Relaxed structures from a DFT study of these cases:
- H2O adsorbed on a full inhibitor layer of octylphosphonic acid (bound by OctPO3H2 → PC8H18O3* + ½ H2; 5.4 per nm²) on bare Cu(111)
- the reaction C8H18O3P* + H2O → OctPO3H2 + OH* at a full inhibitor layer of octylphosphonic acid (bound by OctPO3H2 → PC8H18O3* + ½ H2; 5.4 per nm²) on bare Cu(111)

They can include metastable forms and reference structures, such as a clean host or a free molecule. Learned potentials proposed many of the starting structures, and made any amorphous part.

A slab (C64Cu108H144O24P8), relaxed in r2SCAN+rVV10 with the first 54 atoms held:
348
Lattice="13.0813 0 0 -6.5407 11.3288 0 0 0 35" pbc="T T F"
Cu 2.907 0 6
Cu 7.267 0 6
Cu 11.628 0 6
Cu 0.727 1.259 6
Cu 5.087 1.259 6
Cu 9.448 1.259 6
Cu -1.454 2.518 6
Cu 2.907 2.518 6
Cu 7.267 2.518 6
Cu 0.727 3.776 6
Cu 5.087 3.776 6
Cu 9.448 3.776 6
Cu -1.454 5.035 6
Cu 2.907 5.035 6
Cu 7.267 5.035 6
Cu -3.634 6.294 6
Cu 0.727 6.294 6
Cu 5.087 6.294 6
Cu -1.454 7.553 6
Cu 2.907 7.553 6
Cu 7.267 7.553 6
Cu -3.634 8.811 6
Cu 0.727 8.811 6
Cu 5.087 8.811 6
Cu -5.814 10.07 6
Cu -1.453 10.07 6
Cu 2.907 10.07 6
Cu 1.454 0 8.055
Cu 5.814 0 8.055
Cu 10.174 0 8.055
Cu -0.727 1.259 8.055
Cu 3.634 1.259 8.055
Cu 7.994 1.259 8.055
Cu 1.454 2.518 8.055
Cu 5.814 2.518 8.055
Cu 10.174 2.518 8.055
Cu -0.727 3.776 8.055
Cu 3.634 3.776 8.055
Cu 7.994 3.776 8.055
Cu -2.907 5.035 8.055
Cu 1.454 5.035 8.055
Cu 5.814 5.035 8.055
Cu -0.727 6.294 8.055
Cu 3.634 6.294 8.055
Cu 7.994 6.294 8.055
Cu -2.907 7.553 8.055
Cu 1.454 7.553 8.055
Cu 5.814 7.553 8.055
Cu -5.087 8.811 8.055
Cu -0.727 8.811 8.055
Cu 3.634 8.811 8.055
Cu -2.907 10.07 8.055
Cu 1.454 10.07 8.055
Cu 5.814 10.07 8.055
Cu 2.182 1.251 10.096
Cu -0.033 2.509 10.113
Cu 4.349 2.504 10.068
Cu 10.878 3.74 10.094
Cu 6.553 3.755 10.098
Cu -0.002 4.989 10.074
Cu 4.344 5.036 10.093
Cu 8.713 5.016 10.057
Cu -2.188 6.278 10.088
Cu 2.182 6.265 10.075
Cu 6.546 6.293 10.119
Cu -0.012 7.547 10.084
Cu 4.361 7.536 10.088
Cu 8.706 7.541 10.1
Cu -2.177 8.775 10.08
Cu 2.173 8.811 10.107
Cu 6.527 8.791 10.142
Cu 0.001 10.047 10.112
Cu -4.383 10.065 10.119
Cu 4.35 10.066 10.104
Cu -2.207 11.314 10.118
Cu 6.523 11.316 10.087
Cu 10.866 1.232 10.168
Cu 6.527 1.252 10.152
Cu 8.699 2.472 10.163
Cu 2.171 3.758 10.155
Cu 2.161 11.305 10.163
Cu 5.088 3.79 12.024
Cu 0.726 6.238 12.01
Cu 5.051 1.248 12.129
Cu 0.73 1.276 12.051
Cu 2.919 2.535 12.139
Cu 9.445 3.762 12.086
Cu -1.444 5.004 12.058
Cu 7.268 5.05 12.087
Cu -3.621 6.271 12.07
Cu 5.118 6.293 12.124
Cu 2.883 7.505 12.056
Cu -3.607 8.805 12.065
Cu 5.039 8.764 12.114
Cu -1.477 10.031 12.07
Cu 11.647 0.015 12.151
Cu 11.566 2.499 12.176
Cu 0.713 3.752 12.201
Cu 2.902 5.038 12.196
Cu -1.445 7.488 12.157
Cu 7.31 7.588 12.218
Cu 0.723 8.761 12.155
Cu 2.918 10.042 12.173
Cu 7.211 10.072 12.151
Cu -3.708 11.299 12.183
Cu 0.638 11.282 12.161
Cu 9.368 1.206 12.276
Cu 7.218 2.539 12.261
O 8.741 4.943 13.697
O 4.179 2.057 13.808
O -3.013 8.986 13.943
O 4.01 9.287 13.942
O 6.019 10.783 14.021
O 2.345 0.368 14.129
O 5.315 6.257 14.066
O -1.015 6.674 14.118
O 1.033 8.156 14.087
O 0.181 11.26 14.136
O 9.089 0.814 14.235
O 11.383 2.655 14.169
O 0.65 3.618 14.164
O 2.98 5.245 14.201
O 7.838 7.786 14.224
O 7.045 3.221 14.328
P 3.479 1.111 14.817
H 0.044 0.751 14.866
H 10.058 2.931 14.915
H 5.619 3.773 14.934
P 8.176 4.106 14.868
P 4.295 5.543 14.933
H -2.353 6.769 14.899
P 0.152 7.236 14.945
P -3.936 8.24 14.893
H 6.609 8.235 14.927
H 1.708 9.312 14.92
P 5.101 9.853 14.86
H -1.165 11.327 14.858
P 7.974 0.137 15.008
P -0.408 2.893 14.97
H 1.704 5.662 14.953
O 4.541 0.121 15.416
O 0.129 1.517 15.5
O 9.338 3.299 15.523
O 4.92 4.218 15.494
O -3.166 6.987 15.453
O 5.914 8.696 15.51
O 1.011 6.094 15.559
O 1.882 10.065 15.558
H 2.264 2.805 15.919
H 6.89 5.806 15.917
H -4.985 10.01 16.023
H 10.461 0.207 16.069
H 3.274 7.301 16.1
H -1.186 8.826 16.065
H 6.859 1.8 16.216
H -1.441 4.61 16.175
C 2.99 2.061 16.255
C 7.663 5.116 16.258
C -4.292 9.227 16.344
C 4.622 10.749 16.345
C 3.929 6.481 16.411
C -0.417 8.12 16.396
C 7.532 0.997 16.526
H 3.893 2.615 16.521
C -0.793 3.781 16.479
H 8.546 5.713 16.485
H -3.354 9.732 16.594
H 5.547 11.261 16.628
H 4.863 6.947 16.731
H 0.437 8.725 16.713
H 0.131 4.239 16.839
H 8.434 1.488 16.903
H 1.606 0.701 17.209
H 10.8 2.361 17.169
H 2.457 5.088 17.187
H -0.5 10.907 17.203
H 6.373 3.703 17.273
H -1.755 6.66 17.277
H 7.368 7.872 17.251
H 3.245 9.365 17.282
C 2.493 1.283 17.468
C 7.234 4.333 17.5
C 3.305 5.677 17.549
C -4.837 8.455 17.545
C 4.144 9.925 17.538
C 6.879 0.144 17.616
C -1.459 2.953 17.578
C -0.897 7.267 17.569
H 3.264 0.573 17.791
H 8.046 3.667 17.811
H 4.914 9.194 17.807
H 4.039 4.96 17.93
H -0.102 6.575 17.866
H -4.084 7.739 17.89
H -0.734 2.239 17.983
H 1.059 10.74 17.995
H 1.447 2.986 18.259
H 10.364 4.55 18.265
H 6.137 5.996 18.316
H 2.12 7.315 18.269
H 7.123 10.114 18.321
H 9.688 0.279 18.431
H 5.637 1.728 18.363
H -2.023 8.885 18.428
C 2.154 2.227 18.618
C -1.988 3.847 18.691
C 6.872 5.257 18.657
C 2.842 6.592 18.672
C -5.225 9.385 18.688
C 3.853 10.824 18.734
C 6.373 1.016 18.759
C -1.28 8.144 18.752
H 3.055 2.781 18.918
H 11.31 0.024 19.032
H 7.755 5.832 18.961
H 3.693 7.188 19.027
H -4.35 9.97 18.998
H 7.201 1.626 19.145
H -1.168 4.465 19.08
H -0.404 8.724 19.074
H 0.686 0.935 19.506
H 9.597 2.503 19.461
H 5.439 3.917 19.537
H 1.34 5.289 19.494
H -1.648 10.985 19.537
H -2.714 6.788 19.607
H 6.384 8.097 19.58
H 2.39 9.514 19.605
C 1.556 1.522 19.827
C 10.45 3.083 19.839
C 2.219 5.849 19.842
C 5.744 0.24 19.91
C 6.306 4.511 19.857
C -1.836 7.361 19.931
C 7.278 8.653 19.89
C 3.278 10.075 19.926
H 2.277 0.795 20.223
H 11.162 2.346 20.232
H 7.045 3.785 20.221
H 2.926 5.094 20.21
H 7.995 7.897 20.238
H -1.098 6.618 20.259
H 3.998 9.322 20.272
H -0.075 10.837 20.297
H 0.424 3.21 20.53
H 9.27 4.725 20.58
H 5.17 6.166 20.628
H 1.11 7.52 20.621
H 8.737 0.423 20.719
H 4.56 1.874 20.652
H 6.21 10.336 20.695
H -2.938 9.005 20.768
C 1.132 2.474 20.936
C 5.282 1.145 21.044
C 9.988 3.991 20.971
C 5.892 5.427 20.999
C 1.821 6.768 20.987
C 6.921 9.578 21.046
C -2.214 8.252 21.105
C 2.899 10.99 21.082
H 2.002 3.054 21.274
H -2.238 4.577 21.331
H 6.762 6.004 21.336
H 2.703 7.331 21.319
H 10.327 0.213 21.418
H 6.135 1.736 21.403
H -1.33 8.815 21.431
H -5.265 10.132 21.358
H -0.373 1.194 21.787
H 8.489 2.68 21.792
H 4.407 4.121 21.849
H 0.323 5.484 21.848
H 5.431 8.306 21.94
H 1.396 9.699 21.92
H -2.748 11.154 21.872
H -3.692 6.945 21.966
C 0.496 1.772 22.128
C 9.363 3.245 22.141
C 4.657 0.407 22.219
C 5.287 4.687 22.183
C 1.216 6.033 22.174
C 6.329 8.856 22.249
C -2.796 7.492 22.288
C 2.277 10.258 22.262
H 1.201 1.036 22.536
H 10.072 2.496 22.515
H 6 3.937 22.548
H 1.923 5.269 22.524
H -2.081 6.726 22.616
H 7.037 8.095 22.603
H 2.981 9.503 22.637
H -1.169 11.002 22.614
H -0.636 3.461 22.815
H 3.511 2.074 22.935
H 8.245 4.913 22.903
H 7.722 0.615 23.008
H 4.186 6.36 22.957
H 0.153 7.718 22.974
H 5.278 10.555 23.029
H -3.848 9.164 23.122
C 0.065 2.727 23.232
C 4.219 1.341 23.34
C 8.95 4.164 23.283
C 4.891 5.607 23.33
C 0.853 6.953 23.332
C 5.977 9.793 23.395
C 1.873 11.188 23.398
C -3.147 8.394 23.463
H 0.934 3.302 23.57
H 9.828 4.726 23.624
H 9.296 0.411 23.741
H 5.085 1.921 23.68
H 5.774 6.164 23.663
H 1.75 7.496 23.652
H 6.877 10.339 23.704
H -2.246 8.931 23.784
H 11.619 1.463 24.118
H 2.707 0.056 24.219
H 7.442 2.866 24.152
H 3.385 4.314 24.209
H -0.652 5.671 24.228
H 4.464 8.542 24.322
H 0.336 9.923 24.262
C -0.577 2.029 24.423
H 8.43 7.107 24.351
C 3.59 0.623 24.525
C 8.329 3.427 24.461
C 4.276 4.872 24.512
C 0.248 6.219 24.52
C -3.744 7.643 24.645
C 5.373 9.084 24.599
C 1.232 10.466 24.575
H 0.117 1.323 24.887
H 9.034 2.711 24.892
H 4.981 4.153 24.938
H 0.952 5.492 24.933
H -3.04 6.905 25.037
H 6.072 8.356 25.019
H 1.92 9.738 25.012
H -2.248 11.245 24.975
H -0.887 2.746 25.187
H 3.282 1.329 25.3
H 8.027 4.118 25.251
H 3.983 5.564 25.305
H -0.026 6.911 25.32
H 5.112 9.791 25.389
H 0.941 11.166 25.361
H -4.006 8.322 25.459

A slab (C56Cu108H127O22P7), relaxed in r2SCAN+rVV10 with the first 54 atoms held:
320
Lattice="13.0813 0 0 -6.5407 11.3288 0 0 0 35" pbc="T T F"
Cu 2.907 0 6
Cu 7.267 0 6
Cu 11.628 0 6
Cu 0.727 1.259 6
Cu 5.087 1.259 6
Cu 9.448 1.259 6
Cu -1.454 2.518 6
Cu 2.907 2.518 6
Cu 7.267 2.518 6
Cu 0.727 3.776 6
Cu 5.087 3.776 6
Cu 9.448 3.776 6
Cu -1.454 5.035 6
Cu 2.907 5.035 6
Cu 7.267 5.035 6
Cu -3.634 6.294 6
Cu 0.727 6.294 6
Cu 5.087 6.294 6
Cu -1.454 7.553 6
Cu 2.907 7.553 6
Cu 7.267 7.553 6
Cu -3.634 8.811 6
Cu 0.727 8.811 6
Cu 5.087 8.811 6
Cu -5.814 10.07 6
Cu -1.453 10.07 6
Cu 2.907 10.07 6
Cu 1.454 0 8.055
Cu 5.814 0 8.055
Cu 10.174 0 8.055
Cu -0.727 1.259 8.055
Cu 3.634 1.259 8.055
Cu 7.994 1.259 8.055
Cu 1.454 2.518 8.055
Cu 5.814 2.518 8.055
Cu 10.174 2.518 8.055
Cu -0.727 3.776 8.055
Cu 3.634 3.776 8.055
Cu 7.994 3.776 8.055
Cu -2.907 5.035 8.055
Cu 1.454 5.035 8.055
Cu 5.814 5.035 8.055
Cu -0.727 6.294 8.055
Cu 3.634 6.294 8.055
Cu 7.994 6.294 8.055
Cu -2.907 7.553 8.055
Cu 1.454 7.553 8.055
Cu 5.814 7.553 8.055
Cu -5.087 8.811 8.055
Cu -0.727 8.811 8.055
Cu 3.634 8.811 8.055
Cu -2.907 10.07 8.055
Cu 1.454 10.07 8.055
Cu 5.814 10.07 8.055
Cu 13.071 0.002 10.086
Cu 2.181 1.23 10.102
Cu 6.513 1.248 10.08
Cu 10.899 1.248 10.137
Cu -0.022 2.51 10.138
Cu 4.337 2.487 10.111
Cu 8.697 2.493 10.081
Cu 6.542 3.763 10.109
Cu 10.889 3.754 10.079
Cu -0.013 4.997 10.08
Cu 4.34 5.038 10.106
Cu 8.696 5.039 10.104
Cu -2.211 6.294 10.132
Cu 2.173 6.271 10.072
Cu -0.025 7.548 10.096
Cu 4.352 7.532 10.068
Cu -2.166 8.789 10.13
Cu 2.166 8.805 10.11
Cu 6.544 8.772 10.091
Cu -0.007 10.04 10.104
Cu -4.357 10.063 10.088
Cu 4.359 10.068 10.09
Cu -2.204 11.301 10.135
Cu 2.197 11.296 10.085
Cu 2.159 3.763 10.152
Cu 6.544 6.281 10.163
Cu 8.712 7.527 10.163
Cu 9.421 3.756 12.033
Cu 0.702 6.266 12.014
Cu 5.071 8.784 12.043
Cu 7.219 10.041 12.038
Cu 0.769 11.278 12.017
Cu 9.427 1.237 12.108
Cu 0.687 1.255 12.101
Cu 7.228 2.521 12.132
Cu 5.039 3.761 12.064
Cu -1.479 5.015 12.067
Cu 5.09 6.309 12.126
Cu 2.886 7.522 12.055
Cu -3.595 8.787 12.086
Cu 11.643 0.006 12.153
Cu 5.061 1.256 12.15
Cu 11.536 2.516 12.206
Cu 2.926 2.556 12.167
Cu 0.656 3.79 12.218
Cu 2.862 5.038 12.181
Cu 7.212 4.993 12.189
Cu 9.412 6.234 12.237
Cu -1.457 7.497 12.219
Cu 0.734 8.762 12.177
Cu 2.929 10.049 12.163
Cu -1.404 10.065 12.16
Cu -3.671 11.265 12.218
Cu 7.283 7.586 12.281
O 2.107 1.362 13.48
O 7.717 1.4 13.77
O -3.584 9.778 13.847
O 5.492 0.188 13.914
O 4.989 6.697 14.047
O 3.477 9.597 14.032
O 5.525 11.1 14.137
O 0.386 3.873 14.178
O 7.151 4.5 14.185
O 2.724 5.503 14.151
O 9.43 5.588 14.16
O 0.824 8.569 14.196
O 11.182 2.742 14.254
O -1.343 7.261 14.251
O 7.482 8.308 14.324
H 1.835 1.566 14.386
P 6.731 0.657 14.693
H 5.759 4.422 14.754
P 4.071 5.775 14.829
H 1.008 9.932 14.833
H -0.348 0.937 14.95
H 1.401 5.981 14.894
P -4.373 9.014 14.913
P 4.558 10.187 14.917
P -0.601 3.081 15.002
H 9.822 3.17 15.01
P 8.412 4.837 14.997
H -2.709 7.598 15.032
P -0.08 7.645 15.02
O 4.784 4.385 15.052
H 6.094 8.645 15.069
O 0.944 10.796 15.363
O 0.057 1.707 15.465
O 0.714 6.393 15.506
O 9.061 3.518 15.567
O -3.405 8.013 15.627
O 5.374 9.058 15.636
H 5.625 2.461 15.733
H 9.706 0.495 15.875
H -5.61 10.78 15.877
C 6.27 1.658 16.094
H 7.297 6.565 16.106
H -1.601 4.805 16.211
H 3.146 7.385 16.228
H -1.2 9.27 16.287
C -4.835 10.112 16.255
C 3.887 11.112 16.287
C 3.746 6.491 16.429
H 7.192 2.118 16.466
C -0.975 3.961 16.522
C 7.909 5.734 16.474
H -3.954 10.732 16.458
C -0.52 8.456 16.556
H 11.256 0.362 16.707
H 4.645 0.421 16.791
H 4.698 6.85 16.829
H -0.04 4.4 16.88
H 2.188 5.079 16.936
H 8.811 6.187 16.892
H 0.39 8.927 16.94
H 2.451 9.642 16.934
H 6.257 4.492 17.141
C 5.567 0.858 17.192
H 10.598 2.563 17.205
H -1.972 6.992 17.226
H 6.997 8.676 17.271
C 3.034 5.575 17.418
C 3.253 10.245 17.368
H 6.2 0.019 17.501
C -5.311 9.403 17.526
C -1.657 3.144 17.621
C 7.163 4.948 17.554
C -1.146 7.577 17.636
H 3.716 4.782 17.744
H 3.999 9.545 17.759
H 7.791 4.124 17.913
H -0.94 2.424 18.035
H -0.407 6.861 18.009
H -4.484 8.837 17.967
H 8.525 0.489 18.102
H 4.6 2.552 18.102
H 6.464 11.026 18.061
H 1.909 7.196 18.244
H 10.171 4.75 18.293
C 5.245 1.718 18.406
H 6.173 6.686 18.357
H -2.33 9.214 18.35
C 2.707 11.093 18.503
C 2.541 6.377 18.612
C -5.884 10.374 18.553
C -2.203 4.034 18.731
C 6.784 5.853 18.726
H 6.172 2.172 18.78
C -1.666 8.448 18.772
H 10.066 0.358 18.93
H -5.091 11.037 18.923
H 0.89 5.109 19.15
H 7.692 6.318 19.134
H 3.397 6.86 19.102
H 3.643 0.494 19.159
H -1.391 4.637 19.157
H -0.828 8.999 19.22
H 1.18 9.747 19.193
H 5.681 9.078 19.35
H 9.357 2.675 19.416
H 5.132 4.666 19.433
H -3.248 7.144 19.417
C 4.576 0.939 19.529
C 1.762 5.569 19.635
C 2.052 10.274 19.602
C 6.53 9.665 19.725
H 5.215 0.096 19.822
C 10.18 3.262 19.844
C 6.029 5.144 19.844
C -2.405 7.69 19.861
H 2.745 9.489 19.936
H 2.377 4.737 20.001
H 6.644 4.328 20.245
H 7.226 8.936 20.162
H 10.877 2.534 20.28
H -1.749 6.926 20.297
H 11.936 0.05 20.374
H 3.66 2.653 20.449
H 0.696 7.259 20.425
H 7.504 0.593 20.452
H 8.952 4.901 20.504
H -3.559 9.385 20.509
H 5.041 6.914 20.576
C 4.283 1.8 20.749
C 1.304 6.426 20.805
C 6.048 10.613 20.815
C 1.631 11.119 20.793
C 9.632 4.161 20.946
C 5.623 6.076 20.979
C -2.914 8.616 20.956
H 5.222 2.235 21.118
H 9.056 0.293 21.206
H -6.172 11.154 21.229
H 2.181 6.89 21.275
H -2.629 4.742 21.387
H -0.359 5.193 21.393
H 6.521 6.53 21.419
H -2.065 9.16 21.39
H 2.65 0.628 21.518
H 4.394 9.444 21.547
H 0.038 9.852 21.486
H 8.08 2.824 21.61
H 3.898 4.97 21.638
H 8.567 7.351 21.639
C 3.596 1.051 21.881
C 0.513 5.668 21.86
C 5.307 9.907 21.944
C 0.942 10.325 21.892
C 8.901 3.407 22.049
C 4.817 5.384 22.071
C -3.668 7.904 22.067
H 4.211 0.192 22.18
H 1.591 9.496 22.207
H 1.124 4.846 22.255
H 5.922 9.079 22.321
H 9.579 2.671 22.503
H 5.38 4.523 22.452
H -3.019 7.146 22.524
H -0.569 7.368 22.599
H 10.883 0.335 22.724
H 7.692 5.069 22.666
H -4.837 9.597 22.682
H 6.469 0.67 22.771
H 2.717 2.788 22.786
H 3.906 7.169 22.853
C 0.052 6.56 23.005
C 3.326 1.93 23.095
C 8.344 4.322 23.132
C -4.173 8.856 23.142
C 4.942 10.827 23.101
C 0.572 11.173 23.1
C 4.457 6.301 23.233
H 4.275 2.35 23.449
H 8.019 0.313 23.501
H 0.925 7.049 23.453
H -3.327 9.424 23.543
H 5.859 11.272 23.507
H 9.164 4.887 23.588
H -1.587 5.295 23.644
H 5.378 6.703 23.671
H 6.743 3.009 23.778
H 3.254 9.68 23.837
H -1.038 9.908 23.81
H 1.684 0.767 23.902
H 2.705 5.216 23.908
H 7.335 7.572 23.895
C -0.719 5.801 24.075
C 2.637 1.189 24.232
C 7.575 3.573 24.211
C 4.188 10.108 24.212
C -0.126 10.377 24.192
C 3.643 5.603 24.313
C 8.185 8.144 24.276
H -0.092 5.035 24.539
H 3.254 0.363 24.591
H 4.784 9.286 24.618
H 0.518 9.577 24.566
H 8.218 2.856 24.728
H 4.193 4.756 24.731
H -4.231 7.439 24.782
H -1.077 6.464 24.865
H 7.164 4.254 24.959
H 7.809 8.847 25.021
H 3.939 10.781 25.034
H -0.404 11.007 25.039
H 2.435 1.849 25.078
H 3.397 6.281 25.133

A slab (C56Cu108H127O22P7), relaxed in r2SCAN+rVV10 with the first 54 atoms held:
320
Lattice="13.0813 0 0 -6.5407 11.3288 0 0 0 35" pbc="T T F"
Cu 2.907 0 6
Cu 7.267 0 6
Cu 11.628 0 6
Cu 0.727 1.259 6
Cu 5.087 1.259 6
Cu 9.448 1.259 6
Cu -1.454 2.518 6
Cu 2.907 2.518 6
Cu 7.267 2.518 6
Cu 0.727 3.776 6
Cu 5.087 3.776 6
Cu 9.448 3.776 6
Cu -1.454 5.035 6
Cu 2.907 5.035 6
Cu 7.267 5.035 6
Cu -3.634 6.294 6
Cu 0.727 6.294 6
Cu 5.087 6.294 6
Cu -1.454 7.552 6
Cu 2.907 7.552 6
Cu 7.267 7.552 6
Cu -3.634 8.811 6
Cu 0.727 8.811 6
Cu 5.087 8.811 6
Cu -5.814 10.07 6
Cu -1.454 10.07 6
Cu 2.907 10.07 6
Cu 1.454 0 8.056
Cu 5.814 0 8.056
Cu 10.174 0 8.056
Cu -0.727 1.259 8.056
Cu 3.634 1.259 8.056
Cu 7.994 1.259 8.056
Cu 1.454 2.518 8.056
Cu 5.814 2.518 8.056
Cu 10.174 2.518 8.056
Cu -0.727 3.776 8.056
Cu 3.634 3.776 8.056
Cu 7.994 3.776 8.056
Cu -2.907 5.035 8.056
Cu 1.454 5.035 8.056
Cu 5.814 5.035 8.056
Cu -0.727 6.294 8.056
Cu 3.634 6.294 8.056
Cu 7.994 6.294 8.056
Cu -2.907 7.552 8.056
Cu 1.454 7.552 8.056
Cu 5.814 7.552 8.056
Cu -5.087 8.811 8.056
Cu -0.727 8.811 8.056
Cu 3.634 8.811 8.056
Cu -2.907 10.07 8.056
Cu 1.454 10.07 8.056
Cu 5.814 10.07 8.056
Cu 13.071 0.001 10.087
Cu 2.181 1.23 10.103
Cu 6.513 1.247 10.081
Cu 10.899 1.247 10.136
Cu -0.022 2.51 10.14
Cu 4.336 2.486 10.111
Cu 8.697 2.493 10.084
Cu 6.541 3.761 10.109
Cu 10.889 3.753 10.081
Cu -0.013 4.997 10.081
Cu 4.34 5.038 10.107
Cu 8.695 5.037 10.104
Cu -2.211 6.293 10.131
Cu 2.173 6.27 10.073
Cu -0.024 7.547 10.097
Cu 4.352 7.532 10.071
Cu -2.165 8.789 10.13
Cu 2.165 8.804 10.111
Cu 6.544 8.771 10.093
Cu -0.007 10.04 10.106
Cu -4.357 10.063 10.088
Cu 4.36 10.067 10.09
Cu -2.204 11.299 10.136
Cu 2.197 11.295 10.084
Cu 2.159 3.762 10.154
Cu 6.544 6.281 10.164
Cu 8.712 7.526 10.16
Cu 9.422 3.757 12.037
Cu 0.703 6.265 12.015
Cu 5.069 8.783 12.047
Cu 7.219 10.04 12.04
Cu 0.771 11.277 12.018
Cu 9.428 1.236 12.108
Cu 0.687 1.256 12.102
Cu 5.061 1.254 12.149
Cu 7.228 2.52 12.135
Cu 5.038 3.759 12.063
Cu -1.477 5.014 12.068
Cu 5.089 6.308 12.128
Cu 2.885 7.521 12.057
Cu -3.595 8.784 12.083
Cu 11.643 0.006 12.152
Cu 11.536 2.515 12.208
Cu 2.926 2.555 12.169
Cu 0.657 3.789 12.221
Cu 2.862 5.037 12.184
Cu 7.21 4.992 12.187
Cu 9.411 6.234 12.232
Cu -1.457 7.496 12.217
Cu 0.734 8.762 12.178
Cu 2.929 10.049 12.162
Cu -1.404 10.064 12.164
Cu -3.67 11.263 12.218
Cu 7.283 7.584 12.282
O 2.109 1.357 13.48
O 7.713 1.388 13.767
O -3.579 9.768 13.844
O 5.49 0.174 13.918
O 3.486 9.586 14.026
O 9.43 5.562 14.145
O 4.994 6.688 14.05
O 5.531 11.093 14.134
O 0.387 3.871 14.181
O 7.147 4.482 14.178
O 2.725 5.501 14.153
O -1.341 7.249 14.249
O 0.824 8.559 14.197
O 11.185 2.733 14.255
O 7.484 8.299 14.317
H 1.845 1.559 14.388
P 6.73 0.645 14.693
H 5.751 4.411 14.757
P 4.071 5.771 14.833
H 1.01 9.923 14.833
H 1.398 5.975 14.901
P -4.369 9.001 14.908
P 4.565 10.18 14.914
H -0.34 0.932 14.951
P -0.599 3.074 15.005
H 9.824 3.153 15.005
P 8.411 4.817 14.987
H -2.703 7.585 15.023
P -0.081 7.637 15.022
O 4.78 4.38 15.063
H 6.096 8.635 15.067
O 0.947 10.787 15.363
O 0.063 1.702 15.467
O 0.714 6.388 15.513
O 9.058 3.498 15.557
O -3.404 7.993 15.617
O 5.38 9.053 15.635
H 5.627 2.45 15.737
H 9.708 0.485 15.871
H -5.604 10.764 15.877
C 6.272 1.646 16.096
H 7.301 6.549 16.095
H -1.601 4.799 16.212
H 3.145 7.383 16.231
H -1.209 9.262 16.283
C -4.828 10.096 16.253
C 3.891 11.105 16.283
C 3.747 6.491 16.432
H 7.195 2.104 16.465
C -0.976 3.954 16.524
C 7.912 5.718 16.462
H -3.947 10.716 16.454
C -0.526 8.452 16.555
H 11.259 0.36 16.699
H 4.646 0.414 16.801
H 4.698 6.851 16.831
H -0.042 4.392 16.885
H 2.191 5.078 16.945
H 8.817 6.169 16.878
H 0.382 8.928 16.936
H 2.462 9.632 16.937
H 6.258 4.482 17.137
C 5.572 0.847 17.197
H 10.591 2.56 17.204
H -1.978 6.992 17.235
H 7.005 8.66 17.271
C 3.039 5.574 17.424
C 3.264 10.239 17.367
H 6.204 0.006 17.5
C 7.168 4.933 17.545
C -5.3 9.384 17.524
C -1.661 3.136 17.621
C -1.147 7.574 17.639
H 3.722 4.782 17.747
H 4.013 9.542 17.757
H 7.795 4.108 17.902
H -0.948 2.414 18.033
H -0.406 6.855 18.006
H -4.472 8.815 17.959
H 8.527 0.473 18.105
H 4.618 2.544 18.115
H 6.479 11.007 18.07
H 10.178 4.751 18.297
H 1.913 7.193 18.256
C 5.261 1.706 18.413
H 6.191 6.677 18.352
H -2.32 9.213 18.367
C 2.719 11.087 18.503
C 2.55 6.375 18.62
C -5.865 10.355 18.555
C -2.203 4.027 18.734
C 6.798 5.84 18.719
H 6.193 2.156 18.782
C -1.653 8.445 18.781
H 10.076 0.361 18.921
H -5.069 11.019 18.918
H 7.711 6.299 19.124
H 3.407 6.859 19.107
H 3.658 0.491 19.177
H -1.387 4.621 19.164
H 0.905 5.102 19.163
H -0.81 8.993 19.221
H 1.214 9.724 19.21
H 9.341 2.681 19.409
H 5.142 4.663 19.431
H -3.232 7.143 19.44
H 5.711 9.055 19.363
C 4.597 0.929 19.541
C 1.777 5.563 19.645
C 2.082 10.265 19.61
C 6.56 9.646 19.732
H 5.233 0.081 19.826
C 10.17 3.256 19.842
C 6.044 5.134 19.838
C -2.384 7.687 19.876
H 2.787 9.491 19.943
H 2.396 4.732 20.006
H 6.656 4.313 20.236
H 7.261 8.92 20.166
H 10.858 2.516 20.273
H -1.725 6.92 20.304
H 11.959 0.024 20.385
H 0.71 7.247 20.446
H 7.517 0.574 20.459
H 3.702 2.649 20.469
H 8.961 4.903 20.514
H -3.525 9.384 20.538
H 5.068 6.908 20.578
C 4.317 1.789 20.764
C 1.322 6.416 20.821
C 6.079 10.593 20.824
C 1.657 11.11 20.8
C 9.633 4.153 20.95
C 5.648 6.066 20.978
C -2.881 8.611 20.978
H 5.263 2.212 21.131
H 9.078 0.298 21.205
H -6.141 11.142 21.229
H 2.2 6.881 21.287
H -2.62 4.721 21.394
H -0.335 5.174 21.411
H 6.551 6.515 21.413
H -2.026 9.151 21.408
H 2.68 0.622 21.532
H 0.086 9.824 21.508
H 8.065 2.831 21.608
H 3.923 4.966 21.645
H 4.443 9.409 21.568
H 8.6 7.35 21.668
C 3.626 1.043 21.897
C 0.539 5.65 21.876
C 0.986 10.311 21.906
C 8.896 3.398 22.048
C 5.352 9.885 21.959
C 4.846 5.377 22.073
C -3.63 7.899 22.092
H 4.239 0.184 22.199
H 1.649 9.495 22.222
H 1.155 4.828 22.263
H 5.977 9.067 22.34
H 9.566 2.649 22.492
H 5.408 4.513 22.45
H -2.981 7.137 22.544
H -0.544 7.343 22.63
H 10.908 0.306 22.73
H 7.709 5.067 22.691
H -4.789 9.595 22.719
H 6.498 0.649 22.783
H 2.743 2.78 22.796
H 3.941 7.163 22.859
C 0.081 6.534 23.028
C 3.355 1.925 23.108
C 8.358 4.309 23.144
C 4.98 10.809 23.112
C 0.611 11.161 23.112
C 4.494 6.295 23.236
C -4.125 8.849 23.173
H 8.054 0.311 23.509
H 4.302 2.35 23.461
H 0.955 7.023 23.475
H 5.892 11.268 23.51
H 9.188 4.861 23.598
H -3.274 9.413 23.571
H -1.553 5.261 23.668
H 5.418 6.696 23.668
H 6.748 3.009 23.795
H -0.983 9.879 23.832
H 1.718 0.757 23.917
H 2.748 5.206 23.922
H 7.384 7.568 23.933
H 3.31 9.643 23.861
C -0.682 5.766 24.097
C 2.668 1.186 24.247
C 7.592 3.558 24.224
C 4.238 10.089 24.23
C -0.076 10.361 24.21
C 3.686 5.599 24.323
C 8.238 8.137 24.309
H 3.289 0.364 24.61
H -0.051 4.997 24.552
H 4.847 9.282 24.644
H 0.579 9.571 24.586
H 8.232 2.828 24.726
H 4.241 4.755 24.742
H -4.177 7.429 24.81
H -1.037 6.422 24.894
H 7.197 4.236 24.984
H 3.979 10.767 25.046
H 2.462 1.848 25.09
H 3.441 6.279 25.141
H 7.869 8.84 25.059
H -0.359 10.992 25.055
